Calculations on the initial uptake of tetrakis(dimethylamido)hafnium after the inhibitor trimethoxy(propyl)silane (100 Pa; a full layer wherever it stays) on clean W(110) compared with amorphous TiO₂ with an OH density of 4.1 nm⁻² (10 Pa precursor partial pressure) with transition-state theory on optB88-vdW//r2SCAN+rVV10 (no better than guessing on published processes) (remark: r2SCAN+rVV10 missed its lab check on sticking probabilities; first steps on ideal surfaces, not a film's selectivity; one patch of a glass that a learned potential made; this approach missed its lab check on selectivity; uptake on TiO2 is rough) yield a log10 of the uptake selectivity for W(110) over TiO₂ (ratio of rates) at 150 °C of -10.9.